1. hexagonal GaN, Ge replacing N (GeN), net spin 2 μB at charge +1 and 1 μB at charge 0: HISS (remark: such values missed their lab check) vertical emission energy for radiative electron capture at charge state +1 1.80 eV, optical ionization energy (vertical) for electron detrapping from charge 0 3.01 eV, vertical optical emission energy, defect to valence band, charge 0 before capture 1.05 eV, vertical absorption energy for exciting a valence band electron to the defect at charge +1 2.26 eV
2. 4H-SiC (space group P63mc), Hg on Si's site, on the hexagonal site of Si, net spin 2 μB at charge 0 and 1 μB at charge -1: DFT-HSE06 (remark: such energies were too low in their lab check) vertical emission energy for radiative electron capture at charge state 0 1.80 eV, optical ionization energy (vertical) for electron detrapping from charge -1 2.36 eV, vertical optical emission energy, defect to valence band, charge -1 before capture 0.78 eV, vertical absorption energy for exciting a valence band electron to the defect at charge 0 1.34 eV
3. monoclinic ZrO2 (space group P21/c), O monovacancy (VO), on the O site with 4 Zr neighbours at a mean 2.21 Å, net spin 1 μB at charge +1 and 0 μB at charge 0, in a metastable form at charge +1: HISS (remark: such values missed their lab check) vertical emission energy for radiative electron capture at charge state +1 0.86 eV, optical ionization energy (vertical) for electron detrapping from charge 0 2.77 eV
4. monoclinic HfO2 (space group P21/c), Ir on Hf's site, net spin 0 μB at charge -5 and 1 μB at charge -6, in a metastable form at charge -5: HISS (remark: the same atoms are lower as another defect; an unsure charge correction; the host also self-traps holes; such values missed their lab check) vertical optical emission energy, defect to valence band, charge -6 before capture 4.83 eV
5. c-In2O3, O self-interstitial (O_i), net spin 1 μB at charge -1 and 0 μB at charge -2: DFT-r2SCAN (remark: one charge is never the lowest (negative U); the host also self-traps holes; such energies were too low in their lab check) vertical optical emission energy, defect to valence band, charge -2 before capture 0.67 eV
6. ZnGaInO4 (space group P2/m), vacancy–H defect pair (V_Ga–H_i), with its cations ordered, net spin 0 μB at charge 0 and 1 μB at charge -1, in a metastable form at charge 0: DFT-r2SCAN (remark: one charge is never the lowest (negative U); a lower electronic state was found; such energies were too low in their lab check) vertical emission energy for radiative electron capture at charge state 0 1.37 eV, vertical absorption energy for exciting a valence band electron to the defect at charge 0 0.42 eV
7. α-quartz SiO2 (space group P3221), Be on Si's site, net spin 0 μB at charge 0 and 1 μB at charge -1: DFT-HSE06 (remark: the spin is unsure; a lower electronic state was found; such energies were too low in their lab check) vertical emission energy for radiative electron capture at charge state 0 0.74 eV, optical ionization energy (vertical) for electron detrapping from charge -1 7.66 eV, vertical optical emission energy, defect to valence band, charge -1 before capture 0.16 eV, vertical absorption energy for exciting a valence band electron to the defect at charge 0 7.08 eV
8. diamond cubic Si (space group Fd-3m), interstitial Fe next to interstitial H, net spin 2 μB at charge +1 and 3 μB at charge 0, in a metastable form at charge +1: DD-r2SCAN (remark: such values missed their lab check) vertical emission energy for radiative electron capture at charge state +1 0.86 eV, optical ionization energy (vertical) for electron detrapping from charge 0 1.03 eV, vertical optical emission energy, defect to valence band, charge 0 before capture 0.12 eV, vertical absorption energy for exciting a valence band electron to the defect at charge +1 0.28 eV
9. β-Si3N4 (space group P63/m), Hg on Si's site, net spin 2 μB at charge 0 and 1 μB at charge -1: DD-r2SCAN (remark: such values missed their lab check) vertical emission energy for radiative electron capture at charge state 0 4.76 eV, optical ionization energy (vertical) for electron detrapping from charge -1 6.16 eV, vertical optical emission energy, defect to valence band, charge -1 before capture 0.79 eV, vertical absorption energy for exciting a valence band electron to the defect at charge 0 2.19 eV
10. beta-Ga2O3 (space group C2/m), Te replacing O (TeO), on the O site with 3 Ga neighbours at a mean 1.91 Å, net spin 1 μB at charge +3 and 0 μB at charge +2: DFT-HSE06 (remark: one charge is never the lowest (negative U); such energies were too low in their lab check) vertical emission energy for radiative electron capture at charge state +3 1.55 eV, optical ionization energy (vertical) for electron detrapping from charge +2 3.76 eV
11. C (space group Fd-3m), F on C's site, net spin 1 μB at charge 0 and 2 μB at charge -1: DD-r2SCAN (remark: may be a broken-symmetry spin state; such values missed their lab check) vertical emission energy for radiative electron capture at charge state 0 1.72 eV, optical ionization energy (vertical) for electron detrapping from charge -1 1.89 eV, vertical optical emission energy, defect to valence band, charge -1 before capture 3.70 eV, vertical absorption energy for exciting a valence band electron to the defect at charge 0 3.87 eV